crystal & space group & theory & remark & highest optical phonon frequency at Γ [cm⁻¹] \\
\hline
Hg$_{2}$BeSTe$_{2}$ & P6$_{3}$mc & PET-OMat-S+D3(BJ) (machine-learned potential) & without LO-TO splitting & 582 \\